{"formula": "[Sc(HO2)2(H2O)4]⁺ dissolved in water", "case": "distorted dodecahedral, singlet, ligand bound by 2 O and 2 OH, protonated at coordinated O ×2; ligand, in any protonation state: peroxide", "xc": "B3LYP-D4/C-PCM with no outer waters", "Sc–O(ligand) bond length [Å]": 2.031, "shortest bond length from Sc to the ligand's OH [Å]": 2.239, "longest bond length from Sc to the ligand's OH [Å]": 2.257, "shortest bond distance between scandium and an aqua ligand [Å]": 2.255, "Sc–H2O bond length (max) [Å]": 2.267}